DFT results

Compound	Space group	System	Theory	Theoretical VBM–CBM gap [eV]
CN<sub>3</sub>Nb<sub>4</sub>	Cmmm	+3% shear strain between [001] and [100]	DFT-PBEsol	0.0